Simulation summary

Calculations on a shorted capacitor of wurtzite Al0.67Sc0.33N (0001) between Mo(110) electrodes (8 cation planes thick, ordered alloy with zigzag chains of the rarer cation, bcc Mo strained to fit the film, abrupt single-domain model, with W in place of the metal of the electrode's first plane at its top interface) with TASK on r2SCAN+rVV10 geometries (remark: not checked against measurements; such voltages were far off in lab checks, mostly with the wrong sign) yield a built-in voltage V_bi (top minus bottom electron barrier, D = 0) of 0.00 V.